Simulation summary

| Crystal | Symmetry | System | Theory | Remark | ¹³C isotropic hyperfine parameter a_iso [MHz] | Anisotropic ¹³C HFC A_aniso (A∥ = A_iso + 2A_aniso) [MHz] | Site spin magnetisation (Voronoi-cell integration) [electrons] | Ns↑ − Ns↓ in the atom's PAW sphere [electrons] | p contribution to the site's PAW-sphere spin magnetisation [electrons] |
|---|---|---|---|---|---|---|---|---|---|
| 4H-SiC | No. 186 | complex formed by the hydrogen interstitial and a vanadium-for-silicon substitution, 4H polytype, charge -1, spin 1/2, on the hexagonal site of Si, about Cs symmetry, nucleus: C with 3 Si at 1.85 to 1.88 Å and 1 V at 1.97 Å, 1.97 Å from the atom with the most spin | DFT-HSE06 | a mean over unlike nuclei or directions | -18.0 | -0.76 | -0.028 | -0.003 | -0.024 |
| C | Fd-3m | Mg on C's site next to S on C's site, charge +1, spin 1/2, about C3v symmetry, nucleus: C with 4 C at 1.50 to 1.55 Å, 2.4 Å from the atom with the most spin, mean of 3 alike | DFT-HSE06 | - | 5.73 | 1.58 | 0.010 | 0.001 | 0.006 |